Q: What does revPBE give for AlAs2Tl [#123]?
A: The calculated band gap is 0.0 eV.

Q: What does WC give for C4Si3Ti [#156]?
A: The calculated smallest direct gap is 1.079 eV.

Q: What does MACE-MPA-0 (machine-learned potential) give for Li2MnCl4 [Fmmm] (+1.5% biaxial strain in the (001) plane)?
A: The volume is 20 Å³/atom.

Q: What does r2SCAN+rVV10 give for BiO8Sc2Ta [#82] (lattice parameters set to Sc2TaNbO8 values)?
A: The hole mass (harmonic mean over directions) is 1.772 m_e.

Q: What does LDA give for ordered Sn0.5Ge0.25Si0.25 [#115]?
A: The elastic Debye temperature is 308.1 K.

Q: What does PBE give for Al8CaCo2Zn [#65]?
A: The energy of formation is -0.3 eV/atom.

Q: What does r2SCAN give for Hg4Ni [#229] (under 4.5 GPa pressure)?
A: The lattice constant a is 5.984 Å, the density is 13.35 g/cm³, the mean distance to the nearest neighbour is 2.591 Å, the shortest distance from Ni to its first shell of neighbours is 2.591 Å, the longest distance from Ni to its first shell of neighbours is 2.591 Å and the change in volume is -5.517 %.
In the lab, Hg4Ni (bcc, Im-3m) at ambient pressure shows a = 6.016 Å.

Task: estimate the r2SCAN+D3(BJ) result for BiSbTe3 [#12] (remark: doubtful: it includes the strain energy of another functional's geometry).
Answer: energy of formation -0.1 eV/atom